Computed values

formula, case, method, remark, mean nearest-neighbor distance of Te [Å], displacement of Te from the lattice site [Å], mean nearest-neighbor distance of the replaced atom in the undoped host [Å]
"Te-substituted AlAs (F-43m, As-site dopant fraction 6.25%, dopant concentration 1.4×10²¹ cm⁻³)", "periodic array of neutral dopants, at the undoped r2SCAN lattice, site symmetry -43m", r2SCAN meta-GGA, not checked against measurements, 2.692, 0.00, 2.459